1. AuIrSe4 (space group P2/m): DFT-r2SCAN shear modulus 38 GPa, Young modulus 92 GPa
2. In4SbAs3 (space group P-43m): r²SCAN+rVV10 shear modulus 26 GPa, Young modulus 68 GPa